crystal, case, theory, remark, A_iso(⁵⁵Mn) [MHz], axial hyperfine constant b(⁵⁵Mn) (A∥ = A_iso + 2b) [MHz]
hexagonal GaN, "Cd-on-Ga substitution complexed with a Mn-on-Ga substitution, charge 0, spin 3/2, about Cs symmetry, nucleus: Mn with 4 N at 1.79 to 1.94 Å, part of the defect and with the most spin", r²SCAN on HSE06 geometries, "transition-metal guests' couplings missed their lab check; the orbital term is left out, and may be large", -65.4, -39.7